Computed values

Q: What does optB86b-vdW give for the (001) surface of Mg2Ir3Zn6 (space group C2/m) (9.5 Å film) (remark: doubtful: it includes the strain energy of another functional's geometry)?
A: The γ$_{surf}$ is 1.63 J/m².

Task: estimate the DFT-r2SCAN result for an Au-on-Cu substitution (5-fold site) in tetragonal Sr$_{2}$MnCu$_{3}$As$_{4}$ (strontium manganese copper arsenide) (space group P$\bar{4}$m2) (doped with 16.7% gold) (remark: not the ground state).
Answer: cell parameter a 4.371 Å, unit-cell parameter c 10.37 Å, average distance from the dopant site to its 5 nearest neighbors 2.669 Å and ΔV$_{atom}$/V$_{atom}$ 2.529 %

Q: What does DFT-r2SCAN give for the neutral Hf vacancy in a sheet of VHfS$_{2}$Se$_{2}$ (supercell of 36 atoms) (remark: doubtful)?
A: The work function φ is 5.96 eV.

Q: What does r2SCAN+rVV10 give for an Al-on-S substitution in β-GaS (1 out of 16)?
A: The cell parameter a is 3.613 Å, the unit-cell parameter c is 14.96 Å, the average distance from the dopant site to its 3 nearest neighbors is 2.485 Å and the ΔV$_{atom}$/V$_{atom}$ is -1.825 %.

Q: What does SevenNet-l3i5+D3(BJ) (machine-learned potential) give for orthorhombic CuTa$_{2}$O$_{6}$ (copper tantalum oxide) (space group Imm2)?
A: The lowest zone-center optical phonon frequency (negative if imaginary) is 57.75 1/cm.

Q: What does EV93 give for the neutral O vacancy (site 2 of 4) in monoclinic VZrSi$_{2}$O$_{7}$ (space group C2) (supercell of 33 atoms)?
A: The total magnetic moment per cell is 8.999 μ_B and the maximum local spin moment is 2.582 μ_B.

Q: What does r2SCAN+rVV10 give for Ti2Co2In (space group P4/mbm)?
A: The calculated energy gap is 0.00 eV.

Task: estimate the PBE0-1/3 result for kesterite Cu2ZnSnSe4 (space group I-4).
Answer: calculated energy gap between occupied and unoccupied states 1.993 eV

Task: estimate the r2SCAN+SOC result for a neutral P-on-Se antisite in orthorhombic La$_{3}$PSe$_{2}$ (space group Immm) (30-atom cell, μ$_{i}$ = μ$_{i}$(pure element)) (remark: doubtful: it includes the strain energy of another functional's geometry).
Answer: defect formation energy 0.71 eV

Q: What does DFT (LDA) give for Cd substituting for Zn in Au3Zn (space group P-6m2) (1 in 9) (remark: doubtful)?
A: The density of states within about 0.4 eV of the Fermi energy is 0.379 states/eV per atom.

Q: What does vdW-DF2 give for a Sn-on-vanadium substitution in hexagonal TaVGe (tantalum vanadium germanide) (space group P$\bar{6}$2m) (1 out of 9)?
A: The density of states within about 0.4 eV of the Fermi energy is 0.822 states/eV per atom, the total magnetic moment per cell is 0.004 μ_B and the maximum local spin moment is 0.001 μ_B.

Q: What does DFT-r2SCAN give for the (110) surface of cubic KNa$_{2}$Sb (potassium sodium antimonide) (space group Fm$\bar{3}$m) (13.6 Å thin film)?
A: The VBM depth below vacuum is 3.34 eV.

Task: estimate the DFT-r2SCAN result for tetragonal intermetallic CoAg$_{2}$Al$_{2}$ (110) (space group I4mm) (14.6 Å thin film).
Answer: γ$_{surf}$ 1.23 J/m²

Task: estimate the DFT-r2SCAN result for monoclinic BiCaO$_{2}$Cl (110) (space group P2$_{1}$/m) (10.2 Å thin film).
Answer: VBM depth below vacuum 6.48 eV

Q: What does PET-OMat-S (machine-learned potential) give for hexagonal intermetallic Hf$_{2}$IrAl$_{3}$ (space group P6$_{3}$/mmc)?
A: The modulus of rigidity (Hill average) is 88.32 GPa, the VRH-averaged elastic modulus E is 220.8 GPa, the elastic stiffness constant C$_{11}$ is 251.3 GPa, the elastic stiffness constant C$_{12}$ is 86.17 GPa, the elastic stiffness constant C$_{13}$ is 101.6 GPa and the elastic stiffness constant C$_{33}$ is 242.6 GPa.

Task: estimate the PET-OMat-S (machine-learned potential) result for rhombohedral PdCo$_{2}$RhO$_{6}$ (palladium cobalt rhodium oxide) (space group R3).
Answer: cell volume per atom 10.3 A^3/atom

Q: What does SevenNet-l3i5 (machine-learned potential) give for orthorhombic Na$_{4}$Ag$_{2}$SbBi (space group Amm2)?
A: The cell volume per atom is 27.6 A^3/atom.

Task: estimate the DFT-r2SCAN result for orthorhombic Nb$_{8}$FeCo$_{7}$Si$_{8}$ (niobium iron cobalt silicide) (space group Fmm2) (pair in the close arrangement).
Answer: pairwise interaction energy ΔE$_{int}$ (positive = repulsive) 0.103 eV

Task: estimate the TM result for a Pb-on-Mg substitution (14-fold site) in tetragonal intermetallic Ba$_{4}$Mg$_{3}$Ag (space group P4/mmm) (1 out of 12) (remark: doubtful: it includes the strain energy of another functional's geometry).
Answer: substitution energy E$_{sub}$ -1.20 eV

Task: estimate the DFT-PBEsol result for a Mn-on-Cu substitution in tetragonal CuO (copper oxide) (space group P4$_{2}$/mmc) (1 out of 16).
Answer: degree of spin polarisation around E$_{F}$ -1.09 %, total magnetic moment per cell 3.123 μ_B and maximum local spin moment 3.005 μ_B

Task: estimate the GAM result for the (010) surface of RhCo4Pt3 (space group C2/m) (6.6 Å film).
Answer: net magnetization 1.30 Bohr magnetons per atom

Task: estimate the DFT-HSE06 result for Ba2Mg2AsPO (space group Cmcm).
Answer: average distance from P to its 8 nearest neighbors 3.036 Å

Task: estimate the optPBE-vdW result for the neutral Ge vacancy (5-fold site) in tetragonal Sr$_{2}$MgRh$_{4}$Ge$_{3}$ (strontium magnesium rhodium germanide) (space group P$\bar{4}$m2) (supercell of 30 atoms).
Answer: density of states within about 0.4 eV of the Fermi energy 0.427 states/eV per atom

Q: What does DFT-PBEsol give for a Se-on-N substitution (site 2 of 5) in rhombohedral Hf$_{3}$ZrTiN$_{5}$ (hafnium zirconium titanium nitride) (space group R3m) (1 out of 20)?
A: The density of states within about 0.4 eV of the Fermi energy is 0.333 states/eV per atom.